Within r²SCAN, NiF₃ (space group #148) is found to have a net magnetic moment of 0.25 μB per atom.

A film, in (10-10) orientation, of MnNi₅ (t_film ≈ 7 Å, surface ∥ parent {11-20}_hex, Co replacing the outermost Ni) was studied in HSE06, where its net magnetic moment equals 1.68 μB per atom.